{"formula": "Ta4N5", "sg": "I4/m", "case": "Au on N's site, the lowest of the inequivalent sites", "xc": "r2SCAN meta-GGA", "remark": "not checked against measurements", "solution energy of Au relative to bulk Au and N₂ [eV]": 5.35}
{"formula": "molybdenum hemicarbide", "sg": "Pbcn", "case": "Sn interstitial", "xc": "RPBE on r2SCAN geometries", "remark": "not checked against measurements", "dissolution energy of Sn, referenced to bulk Sn [eV]": 7.55}
{"formula": "nickel monoaluminide", "sg": "Pm-3m", "case": "Ca replacing Al", "xc": "RPBE on r2SCAN geometries", "remark": "not checked against measurements", "solution energy of Ca relative to bulk Ca and bulk Al [eV]": 2.66}
{"formula": "interstitial Ga atom in low-density a-SiO₂", "case": "total charge +1, EF halfway between the band edges, sample mean over cells with the metal at each cell's lowest-energy site", "xc": "r2SCAN meta-GGA", "remark": "not checked against measurements; the glass is a bond-switching model", "dissolution energy relative to bulk Ga [eV]": 1.12, "solution energy (atomic Ga reference) [eV]": -1.71}